compound	symmetry	theory	result	measured
Al7TiV7BO28	P1	HSE06	density 3.58 g/cm³; energy above competing phases 85 meV/atom	-
Mn2Co5Si12	P4/mmm	r2SCAN	density 5.39 g/cm³; energy above competing phases 42 meV/atom; cohesive energy 4.88 eV/atom; states at Fermi level 0.26 per eV per atom	-
calcium hafnate	R-3	r2SCAN	density 6.57 g/cm³; energy above competing phases 31 meV/atom; cohesive energy 7.04 eV/atom	-
thorium digermanide	Cmcm	r2SCAN	density 8.86 g/cm³; energy above competing phases 23 meV/atom; cohesive energy 5.22 eV/atom; states at Fermi level 0.33 per eV per atom	density = 8.64 g/cm³ (ZrSi2 type, pycnometry)
CoCr3Cl12	R-3	r2SCAN+U+rVV10	density 3.05 g/cm³; energy above competing phases 23 meV/atom	-
HfTa2	C2/m	r2SCAN	density 15.47 g/cm³; energy above competing phases 106 meV/atom; cohesive energy 7.33 eV/atom; states at Fermi level 1.15 per eV per atom	-
LiB22N22	C2/m	r2SCAN+D4	density 2.34 g/cm³; energy above competing phases 36 meV/atom; states at Fermi level 0.00 per eV per atom	-
Sr4OsN4	P-1	r2SCAN	density 6.13 g/cm³; energy above competing phases 136 meV/atom; cohesive energy 4.41 eV/atom	-